First-principles data

crystal & space group & functional & theoretical band gap [eV] \\
\hline
PdCu5Au4 & P4/mmm & r²SCAN & 0.00 \\